r2SCAN predicts that Y2CTe (No. 166) has a colour parameter L* of 67, an a* of -5, a colour coordinate b* of 12 and a C* of 13.

r2SCAN predicts that MgHf6Zr (No. 38) has a colour parameter L* of 78, an a* of 0.00, a colour coordinate b* of -1 and a C* of 1.

r2SCAN predicts that ZrV2B2 (No. 139) has a colour parameter L* of 78, an a* of -2, a colour coordinate b* of 0.00 and a C* of 2.

r2SCAN predicts that Y6Ag5Bi (No. 71) has a colour parameter L* of 72, an a* of 2, a colour coordinate b* of 5 and a C* of 5.

r2SCAN predicts that Ru5RhAl6 (No. 65) has a colour parameter L* of 62, an a* of 12, a colour coordinate b* of -7 and a C* of 14.

r2SCAN predicts that Pd3AuSn6 (R-3m) has a colour parameter L* of 86, an a* of -4, a colour coordinate b* of 0.00 and a C* of 4.

r2SCAN predicts that Ru2Zn3 (No. 213) has a colour parameter L* of 80, an a* of 1, a colour coordinate b* of -2 and a C* of 2.

r2SCAN predicts that BaRh2Sb2 (P4/nmm) has a colour parameter L* of 73, an a* of -2, a colour coordinate b* of 11 and a C* of 12.

r2SCAN gives Mg2AuGa (No. 225) a colour parameter L* of 96, an a* of 0.00, a colour coordinate b* of 2 and a C* of 2.

r2SCAN gives Mg3Ir3CuGa2 (No. 189) a colour parameter L* of 77, an a* of 3, a colour coordinate b* of 7 and a C* of 7.

r2SCAN gives SrSc4Pd5 (P4/mmm) a colour parameter L* of 73, an a* of 4, a colour coordinate b* of 17 and a C* of 17.

r2SCAN predicts that Pd5AuP (No. 123) has a colour parameter L* of 79, an a* of 1, a colour coordinate b* of 3 and a C* of 4.